{"compound": "wurtzite InP", "space_group": "P63mc", "method": "DFT-PBEsol", "lowest q = 0 optical phonon frequency ν_opt (minus sign if imaginary) [cm⁻¹]": 51.98}
{"compound": "In₂GaAs₃", "space_group": "P3m1, no. 156", "system": "+4.5% biaxial strain in the (0001) plane", "method": "r²SCAN+D4", "calculated VBM–CBM gap [eV]": 0.20}